Simulation summary

1. strontium magnesium palladium germanide (Sr$_2$MgPd$_3$Ge$_4$) (space group P$\bar{4}$m2), neutral $\mathrm{Mg_{Ge}}$ center (site 1 of 3), 30-atom simulation cell, with respect to the elemental phases: BEEF-vdW (remark: doubtful: it includes the strain energy of another functional's geometry) formation energy E$_f$ -0.19 eV
2. Pd$_5$AuIn$_6$ intermetallic (space group P2/m), neutral $\mathrm{C_{i}}$ center, 24-atom simulation cell, with respect to the elemental phases: r²SCAN-L (remark: doubtful: it includes the strain energy of another functional's geometry) formation energy E$_f$ 3.92 eV
3. MnGe$_2$Cl$_6$ (space group C2/m), neutral $\mathrm{H_{i}}$ center, 27-atom simulation cell, with respect to the elemental phases: r²SCAN-L (remark: doubtful: it includes the strain energy of another functional's geometry) formation energy E$_f$ 1.37 eV
4. W$_2$Mo$_2$S$_5$Te$_3$ (space group P3m1), neutral $\mathrm{v_{Te}}$ center (site 3 of 3), 48-atom simulation cell, with respect to the elemental phases: r²SCAN+rVV10 formation energy E$_f$ 1.95 eV
5. indium gallium aluminum antimonide (InGa$_5$Al$_2$Sb$_8$) (space group P1), neutral $\mathrm{Ga_{Al}}$ center (site 1 of 2), 32-atom simulation cell, with respect to the elemental phases: r²SCAN+D3(BJ)-ATM (remark: doubtful: it includes the strain energy of another functional's geometry) formation energy E$_f$ 0.07 eV
6. In8Te4Se3S (space group Pm), neutral In vacancy (site 6 of 8), 32-atom cell, from the pure elements: LDA (remark: doubtful: it includes the strain energy of another functional's geometry) formation energy E$_f$ 3.06 eV
7. zirconium lead oxide (Zr$_5$Pb$_3$O) (space group P6$_3$/mcm), neutral $\mathrm{v_{Pb}}$ center, 36-atom simulation cell, with respect to the elemental phases: LDA (remark: doubtful: it includes the strain energy of another functional's geometry) formation energy E$_f$ 3.10 eV
8. Cd4Hg3ZnS8 (space group Pm), neutral Hg vacancy (site 1 of 3), 32-atom cell, from the pure elements: r²SCAN formation energy E$_f$ 2.93 eV
9. Y3ZrO (space group Pm-3m), neutral O vacancy, 40-atom cell, from the pure elements: HSE (remark: doubtful: it includes the strain energy of another functional's geometry) formation energy E$_f$ 5.72 eV
10. Na2ZrF6 (space group P-31m), neutral Na vacancy, 27-atom cell, from the pure elements: r²SCAN+D3(BJ)-ATM formation energy E$_f$ 7.62 eV
11. molybdenum manganese gallium carbide (Mo$_3$MnGa$_2$C$_2$) (space group P3m1), neutral $\mathrm{v_{Mo}}$ center (site 1 of 3), 32-atom simulation cell, with respect to the elemental phases: HSE (remark: doubtful: it includes the strain energy of another functional's geometry) formation energy E$_f$ 1.83 eV
12. Pt$_5$AuZn$_2$ intermetallic (space group Pbam), neutral $\mathrm{Zn_{Pt}}$ center (site 3 of 3), 32-atom simulation cell, with respect to the elemental phases: GGA-PBEsol formation energy E$_f$ -0.72 eV
13. ScZr6N8 (space group Fm-3m), neutral N vacancy (5-fold site), 30-atom cell, from the pure elements: MS-PBEl (remark: doubtful: it includes the strain energy of another functional's geometry) formation energy E$_f$ 3.08 eV
14. Sc$_4$AgAl$_3$ intermetallic (space group Pmmm), neutral $\mathrm{Al_{Sc}}$ center (next to 8 Al), 32-atom simulation cell, with respect to the elemental phases: r²SCAN formation energy E$_f$ 0.91 eV
15. yttrium gold aluminum silicide (Y$_3$AuAl$_3$Si$_2$) (space group P31m), neutral $\mathrm{Au_{Y}}$ center, 54-atom simulation cell, with respect to the elemental phases: r²SCAN formation energy E$_f$ 2.19 eV
16. SrAg4Ge2 (space group P2/m), neutral O interstitial, 28-atom cell, from the pure elements: OFR2 (remark: doubtful: it includes the strain energy of another functional's geometry) formation energy E$_f$ -1.75 eV
17. NiAs-type magnesium selenide, neutral $\mathrm{v_{Se}}$ center, Se-rich environment, 36 atoms per supercell: r²SCAN formation energy E$_f$ 4.64 eV
18. Hf2Pt9Bi (space group P4/mmm), neutral Hf-on-Pt antisite (site 3 of 4), 24-atom cell, from the pure elements: r²SCAN+SOC (remark: doubtful: it includes the strain energy of another functional's geometry) formation energy E$_f$ 0.61 eV
19. calcium zirconium tin nitride (Ca$_2$ZrSnN$_4$) (space group P2/m), neutral $\mathrm{v_{Ca}}$ center (site 1 of 2), 32-atom simulation cell, with respect to the elemental phases: LDA (remark: doubtful: it includes the strain energy of another functional's geometry) formation energy E$_f$ 6.45 eV
20. Hf$_5$In$_3$ intermetallic (space group P6$_3$/mcm), neutral $\mathrm{v_{In}}$ center, In-rich environment, 32 atoms per supercell: PET-OMat-S (machine-learned potential) formation energy E$_f$ 2.27 eV
21. IrIn2 (space group Fm-3m), neutral Ir-on-In antisite, 24-atom cell, Ir-rich: HSE (remark: doubtful: it includes the strain energy of another functional's geometry) formation energy E$_f$ 1.50 eV
22. AcZn2VN4 (space group I-42m), neutral Zn-on-N antisite, 32-atom cell, from the pure elements: r²SCAN+rVV10 formation energy E$_f$ 4.53 eV
23. SnPt$_3$S$_2$Se$_6$, neutral $\mathrm{v_{Se}}$ center (site 2 of 6) in a sheet, 36-atom simulation cell, with respect to the elemental phases: HSE formation energy E$_f$ 2.18 eV
24. In$_3$AlN$_3$As (space group Pm), neutral $\mathrm{In_{Al}}$ center, 32-atom simulation cell, with respect to the elemental phases: r²SCAN+rVV10 formation energy E$_f$ 1.87 eV